First-principles data

compound  space group  system  method  result
Ru3 V2 Zn1  P4/mmm, No. 123  [001] axis strained by -2.4%, remaining dimensions unchanged  BEEF-vdW  density of states within about 0.2 eV of the Fermi level 0.733 states/eV per atom
Pb6 S1 Se4 Te1  P3m1, No. 156  -  PET-OMat-S (machine-learned potential)  formation energy -0.53 eV/atom